DFT results

At the r2SCAN meta-GGA level, HfTi2S6 (C2/m, No. 12) shows a density of 4.113 g/cm³, a mean distance to the nearest neighbour of 2.398 Å, a lattice constant a of 12.10 Å, a lattice constant b of 4.619 Å, a lattice constant c of 7.975 Å and a β of the conventional cell of 122.3 °. At the DFT (PBEsol) level, B20 manganese monogermanide (+3% axial strain in the [001] direction) shows a density of 8.129 g/cm³, a mean distance to the nearest neighbour of 2.395 Å, a shortest distance from Ge to its first shell of neighbours of 2.395 Å, a longest distance from Ge to its first shell of neighbours of 2.949 Å and a mean transverse strain of -0.655 %. According to DFT (PBEsol), SrMnPb (P4/nmm, No. 129) (remark: not the ground state) has a density of 6.954 g/cm³, a mean distance to the nearest neighbour of 3.010 Å, a lattice constant a of 4.693 Å, a lattice constant c of 7.583 Å and a mean distance from the Pb site to its 4 nearest neighbours of 2.822 Å. According to r2SCAN meta-GGA, Sc4MnRu (Pmmn, No. 59) has a density of 4.628 g/cm³, a mean distance to the nearest neighbour of 2.772 Å, a lattice constant a of 3.366 Å, a lattice constant b of 4.848 Å, a lattice constant c of 14.77 Å and a mean distance from the Sc site to its first shell of neighbours of 3.167 Å. According to r2SCAN meta-GGA, SnGePb10 (P3m1, No. 156) has a density of 7.881 g/cm³, a mean distance to the nearest neighbour of 2.918 Å, a lattice constant a of 4.824 Å, a lattice constant c of 23.66 Å and a mean distance from the Pb site to its 4 nearest neighbours of 2.970 Å. According to r2SCAN meta-GGA, MnCoPd2Cu8 (I4mm, No. 107) has a density of 9.391 g/cm³, a mean distance to the nearest neighbour of 2.533 Å, a lattice constant a of 3.760 Å, a lattice constant c of 20.89 Å and a mean distance from the Cu site to its 12 nearest neighbours of 2.569 Å. According to HSE06 hybrid DFT, ZGP (Pmm2, No. 25) has a density of 4.146 g/cm³ and a mean distance to the nearest neighbour of 2.352 Å. Experimentally, ZnGeP2 (chalcopyrite, I-42d) has a density of 4.17 g/cm³. At the DFT (PBEsol) level, MnPd3PtNi3 (P-4m2, No. 115) (remark: doubtful) shows a density of 11.99 g/cm³, a mean distance to the nearest neighbour of 2.572 Å, a lattice constant a of 3.737 Å, a lattice constant c of 7.388 Å and a mean distance from the Pd site to its 12 nearest neighbours of 2.651 Å. At the r2SCAN meta-GGA level, ZrPd6Ga (Amm2, No. 38) shows a density of 10.80 g/cm³, a mean distance to the nearest neighbour of 2.742 Å, a lattice constant a of 7.849 Å, a lattice constant b of 5.602 Å and a lattice constant c of 16.78 Å. At the r2SCAN meta-GGA level, Sb2O2Se (Immm, No. 71) shows a density of 5.682 g/cm³, a mean distance to the nearest neighbour of 2.375 Å, a lattice constant a of 3.833 Å, a lattice constant b of 4.143 Å, a lattice constant c of 13.05 Å and a mean distance from the O site to its 4 nearest neighbours of 2.303 Å. According to r2SCAN meta-GGA, Ba2Pd6GaAs (R-3m) has a density of 8.014 g/cm³, a mean distance to the nearest neighbour of 2.621 Å, a lattice constant a of 6.667 Å, a lattice constant c of 17.08 Å and a mean distance from the Ga site to its 6 nearest neighbours of 2.505 Å. According to r2SCAN meta-GGA, Zr2Si2CGe3 (Cmm2, No. 35) has a density of 5.199 g/cm³, a mean distance to the nearest neighbour of 2.217 Å, a lattice constant a of 5.472 Å, a lattice constant b of 8.459 Å, a lattice constant c of 6.467 Å and a mean distance from the Zr site to its 4 nearest neighbours of 2.656 Å. According to DFT (PBEsol), RhAl5Ir3 (Imm2, No. 44) has a density of 10.76 g/cm³, a mean distance to the nearest neighbour of 2.552 Å, a lattice constant a of 3.571 Å, a lattice constant b of 8.437 Å, a lattice constant c of 8.343 Å and a mean distance from the Al site to its 12 nearest neighbours of 2.714 Å. At the HSE06 hybrid DFT level, zirconium germanate (I-4m2, No. 119) shows a density of 5.122 g/cm³, a mean distance to the nearest neighbour of 1.920 Å, a lattice constant a of 3.814 Å, a lattice constant c of 10.15 Å and a mean distance from the Zr site to its 6 nearest neighbours of 2.071 Å. At the HSE06+D3 level, C20F14N4 (P-1) (at 3 GPa) shows a density of 2.276 g/cm³, a mean distance to the nearest neighbour of 1.333 Å and a mean distance from the F site to its first shell of neighbours of 1.324 Å. At the r2SCAN meta-GGA level, SrPdAgAsSb (P4/nmm) shows a density of 7.165 g/cm³, a mean distance to the nearest neighbour of 2.821 Å, a lattice constant a of 4.710 Å, a lattice constant c of 10.42 Å and a mean distance from the Ag site to its 5 nearest neighbours of 2.662 Å. At the r2SCAN meta-GGA level, CsHfCl3 (P6_3/mmc, No. 194) shows a density of 4.875 g/cm³, a mean distance to the nearest neighbour of 2.805 Å, a lattice constant a of 7.701 Å, a lattice constant c of 5.542 Å and a mean distance from the Cl site to its 2 nearest neighbours of 2.618 Å. At the r2SCAN meta-GGA level, SnSi7 (I-42m, No. 121) shows a density of 3.025 g/cm³, a mean distance to the nearest neighbour of 2.382 Å, a lattice constant a of 5.577 Å, a lattice constant c of 11.13 Å and a mean distance from the Sn site to its 4 nearest neighbours of 2.560 Å. At the r2SCAN meta-GGA level, La4WSe2S (Fmmm, No. 69) shows a density of 6.871 g/cm³, a mean distance to the nearest neighbour of 2.969 Å, a lattice constant a of 8.307 Å, a lattice constant b of 11.99 Å, a lattice constant c of 18.05 Å and a mean distance from the W site to its 6 nearest neighbours of 2.968 Å. At the DFT (PBEsol) level, K2AgAsSeS3 (Cm) shows a density of 3.430 g/cm³, a mean distance to the nearest neighbour of 2.479 Å, a lattice constant a of 7.935 Å, a lattice constant b of 7.935 Å, a lattice constant c of 7.000 Å and a β of the conventional cell of 106.7 °. According to r2SCAN meta-GGA, Ba2Ir3Pt (Cm, No. 8) has a density of 14.07 g/cm³, a mean distance to the nearest neighbour of 2.900 Å, a lattice constant a of 9.753 Å, a lattice constant b of 5.482 Å, a lattice constant c of 9.787 Å and a β of the conventional cell of 109.3 °. According to r2SCAN meta-GGA, Ag3BiSe4 (Amm2, No. 38) has a density of 6.737 g/cm³ and a mean distance to the nearest neighbour of 2.638 Å. According to r2SCAN meta-GGA, Ga2B2N3As (R3m, No. 160) has a density of 5.383 g/cm³, a mean distance to the nearest neighbour of 1.731 Å, a lattice constant a of 3.120 Å, a lattice constant c of 30.51 Å and a mean distance from the As site to its 3 nearest neighbours of 1.979 Å. According to DFT (PBEsol), Hf5Fe (C2/m) has a density of 13.61 g/cm³, a mean distance to the nearest neighbour of 2.732 Å, a lattice constant a of 10.57 Å, a lattice constant b of 3.199 Å, a lattice constant c of 7.285 Å and a β of the conventional cell of 109.9 °.